Formula; Symmetry; System; Method; Remark; Result
palladium–tellurium neutral-atom pair in isolation; -; lowest electronic state found, spin-unrestricted; scalar-relativistic r2SCAN; spin-contaminated, so the true ground state's may differ; number of excess majority-spin electrons at a distance of 0.5 Å 0.00
O_i in a-In-Ga-Zn-O (In:Ga:Zn = 1:4:1); -; at a site where it rests at charge 0 as a peroxide ion, with O bonded to Ga at 1.92 Å, Ga at 1.95 Å, and O bonded to Zn at 2.07 Å, In at 2.25 Å; DFT-HSE06; "a learned potential made the glass; not checked against measurements, and a related check on crystals missed; a single hole may be bound too weakly; one site in one model"; effective correlation energy U -0.37 eV
a-In–Ga–Zn–O with cation ratio In:Ga:Zn = 2:1:2; -; "In atom (bonded to 6 O; 3.47 Å from the defect) at interstitial H (charge -1; as H on metal; nearest metals Zn at 1.7 Å, Zn at 1.7 Å, In at 2.7 Å, In at 3.2 Å and Zn at 3.4 Å)"; DFT-r2SCAN; "not checked against measurements; a learned potential made the glass; usually not the lowest form at this charge; without the cell's charged background, about 0.2 eV higher per unit of positive charge; with the core hole its sign may differ"; "initial-state In 1s binding energy relative to the average for indium in the defect-free film 0.01 eV; initial-state contribution to the In 1s binding energy shift, referenced to the same atom with no defect present -0.04 eV"
HfO2(001) (monoclinic, hydroxylated, 7.6 bridging OH/nm²); -; "band of the O-H stretch of hydrogen-bonded OH bonded to two Hf (the lower in wavenumber of 2 such; one mode per cell) at the reacting site after the step O-H* + HfCl4 → O-HfCl3* + HCl, 1.1 nm² cell"; r2SCAN+rVV10; "such values missed their lab check in r2SCAN+rVV10; the product may have lower forms; rough for a hydrogen-bonded group"; anharmonic frequency (Morse estimate) 2737 cm-1
pristine TiN(100); -; "C atom (bonded to H and 2 N; C-N 1.33 to 1.35 Å) of intact adsorbed 1,2,4-triazole, coverage 0.86 per nm²"; r2SCAN ΔSCF on r2SCAN+rVV10 geometries; its lab check passed, but had no case like this; C 1s XPS peak position on a Fermi-referenced binding-energy scale calibrated with one measured line 286.52 eV
(Ca, Si)-codoped w-GaN with Ca on 16.7% and Si on 16.7% of cation sites; -; (0001) film at -2% biaxial strain, one quasi-random Ga32Ca8Si8N48 cell; r2SCAN+rVV10; -; "Bader charge of Ga (average) 1.65 e; Bader charge of Ca (average) 1.44 e; Bader charge of Si (average) 3.14 e; Bader charge of N (average) -1.86 e"
wurtzite GaN; P63mc; interstitial nitrogen (N_{i}), net spin 2 μB at charge +1 and 1 μB at charge 0; DD-r2SCAN; such values missed their lab check; "vertical emission energy for radiative electron capture at charge state +1 0.53 eV; vertical absorption energy for exciting an electron from the defect at charge 0 to the conduction band 2.46 eV; vertical transition energy for radiative hole capture, initial charge state 0 1.23 eV; E_opt (vertical), hole photoionization to the valence band from charge +1 3.16 eV"
stepped Si(001)-2x1:H surface, SB steps, rebonded edge structure; -; "reaction PH3(g) + H* → PH2* + H2(g) (exchange with a surface group; the two bonds swap partners) at a surface Si atom that is rebonded to a step, 4.73 nm² cell"; transition-state theory on ωB97M-V//r2SCAN+rVV10; not checked against measurements; common logarithm of the rate constant in s⁻¹ for the adsorbed reactant to cross the barrier at 800 °C 0.1
cubic diamond (C); -; cobalt substitutional (CoC), charge +1, no free-carrier scattering; r2SCAN + T-matrix and Boltzmann transport; this method missed its lab check on dopants that give free carriers; "lattice heat conductivity for 1 × 10¹⁷ defects per cubic centimetre at room temperature 2320 W/(m·K); κ_lat(300 K) at a defect concentration of 1×10¹⁸ cm⁻³ 2180 W/(m·K); k_L (300 K, defect conc. 1e19 cm⁻³) 1590 W/(m·K); lattice thermal conductivity (LTC) with 1 × 10^20 defects/cm^3 at room temperature 631 W/(m·K)"
low-density amorphous InGaZnO4 (4.75 g/cm³); -; "O atom (bonded to 4 Zn; 3.56 Å from the defect) at interstitial H (charge -1; as a hydroxyl; nearest metals Zn at 2.6 Å, Zn at 2.6 Å, In at 2.7 Å, Ga at 2.8 Å and Ga at 3.1 Å)"; DFT-r2SCAN; "such values missed their lab check; a learned potential made the glass; metals trap two of the electrons, and in HSE06 such forms are almost never as stable as charge +1"; "oxygen-17 quadrupolar coupling C_Q -1.76 MHz; EFG asymmetry parameter η 0.16"
gaseous SnMe3(NH2)⁻; -; doublet, anion of: amidotrimethyltin; ωB97X-D3(BJ); the ion is at best metastable; "net Hirshfeld charge on the Sn atom 0.20 e; least positive Hirshfeld charge on one methyl ligand -0.31 e; max. Hirshfeld charge on one Me ligand -0.26 e; Hirshfeld charge on the NH2 ligand -0.37 e; Hirshfeld spin population on the Sn atom 0.49; Hirshfeld spin population per methyl ligand (minimum value) 0.01"
zinc-blende InP; F-43m; Au on In's site, net spin 3 μB at charge +1 and 2 μB at charge 0; HISS; "the spin is unsure; such values missed their lab check"; emission FWHM at 0 K for electron capture in charge state +1 0.13 eV